Calculated properties

When Cl substituting for S (site 1 of 2) in InPS2Se2 (P1) (1 in 12) is calculated with hybrid DFT (HSE06) (remark: doubtful: a label or description may not fit the structure that was computed), the d_avg (doped site to nearest atom) is 2.390 angstrom.